DFT results

1. interstitial H near the interface of GeO2 on Ge(110), 0.9 Å into the amorphous GeO2 from interface 2, bonded to 1 O at charge +1, bonded to 1 O at charge -1: HSE06 hybrid DFT (remark: one site in one model; includes a wider rearrangement of the stack; the H stays a proton, with its electrons on the stack's own atoms; this method missed its lab check) trap energy E_T − E_V for the +1/-1 transition, referenced to the Ge valence band 0.58 eV, thermodynamic transition level (+1/-1), energy below the conduction band minimum of Ge 0.09 eV, defect level (+1/-1) above E_V of a-GeO2 3.97 eV, trap depth below the conduction band of amorphous GeO2, +1/-1 transition 1.22 eV
2. H interstitial near the SiO2–Ge(001) interface, 0.4 Å into the amorphous SiO2 from interface 2, bonded to 1 O at charge +1, bonded to 1 O at charge -1: TASK (remark: one site in one model; includes a wider rearrangement of the stack; its rebonding leaves an atom further out short of a bond; the H stays a proton, with its electrons on the stack's own atoms; its depth differs with its charge; the same calculation in HSE06 missed its lab check) trap energy E_T − E_V for the +1/-1 transition, referenced to the Ge valence band 0.33 eV